Calculated properties

Within DFT-r2SCAN, Ba2ZrIrO6 in Fm-3m is found to have a ratio of absorption cross-section to particle volume for a small sphere suspended in water at wavelengths of 400 to 700 nm of 2.3 μm²/μm³ and a ratio of absorption cross-section to particle volume for a small sphere suspended in water at wavelengths of 700 to 1350 nm of 1.0 μm²/μm³.

Within DFT-r2SCAN, Nb2Fe3Ir in R-3m is found to have a mean Bader charge on niobium atoms of 1.01 e, a mean Bader charge on iron atoms of -0.08 e and a mean Bader charge on iridium atoms of -1.78 e.

Ca4BiPO in I4mm was studied in GW (G0W0@r²SCAN), where its calculated direct band gap equals 2.47 eV, its renormalisation factor Z at the valence-band maximum equals 0.78, its Z(CBM) equals 0.78, its bandgap calculated with spin–orbit coupling (SOC) equals 1.90 eV and its calculated direct gap Eg,dir with spin-orbit coupling included equals 2.03 eV.

Cs2TiNb6O18 in P-3m1 was studied in DFT-r2SCAN, where its electron effective mass in the ab plane equals 1.8 m₀ and its electron effective mass along c equals 0.98 m₀.

Within DFT-r2SCAN, RbEuTe2O8 in C2/c is found to have a mean Bader charge on rubidium atoms of 0.87 e, a mean Bader charge on europium atoms of 2.19 e, a mean Bader charge on tellurium atoms of 3.41 e and a mean Bader charge on oxygen atoms of -1.24 e.

K2AgPbF8 in P-1 was studied in DFT-r2SCAN, where its electron mass 7° off the ab-plane normal equals 4.2 m₀, its effective mass of electrons at an angle of 7° to [1−10] equals 12 m₀ and its effective mass of electrons at an angle of 12° to [110] equals 38 m₀.

Nb3MoMn2 in P4/mmm was studied in DFT-r2SCAN, where its Mn quadrupolar coupling constant CQ (absolute value) equals 9.84 MHz and its maximum manganese nuclear quadrupole resonance (NQR) frequency equals 2.95 MHz.

Within DFT-r2SCAN, V2Cu3Ga8 in I-43d is found to have a number of electrons in occupied 4p states per Ga atom of 2.2 and a Ga 4p-band center vs. EF (occupied states) of -3.66 eV.

Within DFT-r2SCAN, Pd7Al2Sn in I4/mmm is found to have an imaginary part of the interband dielectric function at 3 eV of 10 and an imaginary part of the interband dielectric function at 5 eV of 5.2.

Within DFT-r2SCAN, MnNiPtCu in F-43m is found to have a net spin moment of 1.2 μ_B/atom.

Sc2Ir2Ga3Al in Cm was studied in DFT-r2SCAN, where its g(EF) equals 0.55 per eV per atom.

CsRb3Cu2As2 in Pm was studied in r²SCAN+rVV10, where its number of electrons in occupied 4s states per As atom equals 1.7, its mean energy of the filled arsenic 4s states measured from the valence band edge equals -9.83 eV, its number of electrons in occupied 4p states per As atom equals 4.6 and its mean energy of the filled arsenic 4p states measured from the valence band edge equals -1.60 eV.

Within r²SCAN+U, Mn2Ga4O9 in C2/c is found to have a conduction-band effective mass of 14.00 m₀.

Ca2PbTeO6 in R3 was studied in DFT-r2SCAN, where its conduction-band effective mass equals 0.92 m₀.

LiTaS3 in C2/m was studied in r²SCAN shifted to the HSE06 gap, where its refractive index along c* at a wavelength of 589 nm equals 3.38, its n (E ∥ a, λ = 589 nm) equals 4.15 and its index of refraction for b-polarized light (589 nm) equals 4.35.

Within DFT-r2SCAN, MgFe6Ge4 in R-3m is found to have a mean Bader charge on magnesium atoms of 1.65 e, a mean Bader charge on iron atoms of 0.20 e and a mean Bader charge on germanium atoms of -0.71 e.